First-principles data

low-density a-InGaZnO4 (ρ = 4.75 g/cm³), O atom (bonded to 1 In, 1 Ga and 1 Zn at 1.83 to 2.08 Å), pristine structure from quench run 4; DFT-r2SCAN (remark: such values missed their lab check; a learned potential made the glass); C_Q (e²qQ/h) of ¹⁷O -4.73 MHz; electric field gradient asymmetry parameter 0.72
amorphous In-Ga-O with In:Ga = 1:1, O atom (bonded to 3 In at 2.03 to 2.14 Å), pristine structure from quench run 3; DFT-r2SCAN (remark: such values missed their lab check; a learned potential made the glass); C_Q (e²qQ/h) of ¹⁷O 4.32 MHz; electric field gradient asymmetry parameter 0.57